Crystal; Space group; Functional; Remark; Direction-averaged hole mass m_h (harmonic mean) [m_e]
tetragonal NaBaHfBiO6; #129; r2SCAN; doubtful; 1.399